Simulation summary

- Hf2NiC in Cmcm: PET-OMat-S (machine-learned potential) bulk modulus B0 179 GPa
- Rb2NbCl6 in Fm-3m, Ta_Nb, 1/4 substitution: DFT (LDA) (remark: doubtful: it includes the strain energy of another functional's geometry) ΔE_sub -0.06 eV
- TaNi3 in R-3m: rVV10 calculated VBM–CBM gap 0.00 eV
- SnGePbSi5 in Cm, neutral V_Sn, periodic cell with 32 atoms: DFT (PBEsol) electronic DOS in a window of about ±0.4 eV centered on the Fermi energy 0.270 states/eV per atom
- Mg2HgZn5S8 in P3m1, Sb_S (site 3 of 8), 1/24 substitution: PBEsol+U (remark: doubtful: the moment doesn't fit the electron count, so bands are partly filled on this k-mesh) net μ_spin per cell 0.718 μ_B, largest atomic spin magnetic moment 0.168 μ_B
- Ga6PAs2Sb3 in P3m1, neutral O_i, periodic cell with 48 atoms: DFT (LDA) calculated electronic gap between occupied and empty levels 0.000 eV
- Zr3FeN in Cmcm, (1 1 0) face, thickness t = 6.2 Å: DFT (r2SCAN) surface formation energy 2.05 J/m²
- HfZr2N3 in P2_1/m: HISS calculated VBM–CBM gap 0.00 eV
- Ti4Mn3Rh in Pmmm, Re_Mn (site 1 of 2), 1/12 substitution: r2SCAN+rVV10 (remark: doubtful) ΔE_sub -0.41 eV
- Pt3In2Sb in Cmcm: DFT (PBEsol) formation enthalpy -0.51 eV/atom
- BaSrCuGe in R3m, (11-20) face, thickness t = 10.8 Å: EV93 electronic DOS in a window of about ±0.2 eV centered on the Fermi energy 0.623 states/eV per atom
- Y3PdZn3Si2 in P-62m, (10-10) face, thickness t = 5.9 Å: DFT (PBEsol) vacuum work function 3.14 eV